TaMo4CN4 (space group P3m1, No. 156) by rSCAN → near-Fermi-level density of states (DOS, window half-width ≈ 0.2 eV) 0.385 states/eV per atom
SnPtS2TeSe (space group C2/m, No. 12) by rVV10 → minimum optical phonon frequency ω_min at the Γ point (imaginary modes negative) 60.74 1/cm
CdCN2 (space group R-3m, No. 166), biaxially strained by +1.6% in the (11-20) plane, cell otherwise fixed by DD-RSH-CAM → calculated smallest valence-to-conduction band gap at the same k-point 4.296 eV
Ta2MoVC4 (space group Pmm2, No. 25) by GGA-PBEsol → E_form -0.19 eV/atom
Rb2V2Br5Cl (space group Amm2) by PBEsol+DMFT (remark: not the ground state) → largest lasting magnetic moment of any d shell in the paramagnetic regime 2.961 μ_B, highest instantaneous on-site magnetic moment of the d electrons 3.046 μ_B
LaYBi2 (space group R-3m, No. 166), biaxial ε_∥ = -1%, (10-10) plane by GGA-PBEsol (remark: without LO-TO splitting) → highest phonon wavenumber at q = 0 (without LO–TO splitting) 160 1/cm
B1 MgTe by r²SCAN → VRH shear modulus G 34.22 GPa, polycrystalline Young's modulus (Hill) 83.76 GPa, elastic constant C11 95.67 GPa, elastic constant C12 28.02 GPa, elastic constant C44 34.48 GPa, highest phonon frequency at q = 0 for the cell used in the calculation 168.2 1/cm
Y2Rh4AlGa3 (space group Amm2, No. 38) by vdW-DF3-opt2 → E_form -0.83 eV/atom
HfSnSe2Te2 (space group P-3m1, No. 164) by OFR2 (remark: doubtful: it includes the strain energy of another functional's geometry) → E_form -0.66 eV/atom
VCu4 (space group C2/m, No. 12) by GGA-PBEsol (remark: not the ground state) → ⟨d⟩ from the Cu site to its 12 NNs 2.554 Å
RbCu3OSe (space group P3m1, No. 156) by rev-vdW-DF2 → mean atomic volume 22.9 A^3/atom
MgZnSe2 (space group I-42d, No. 122) by GGA-PBEsol → E_form -0.93 eV/atom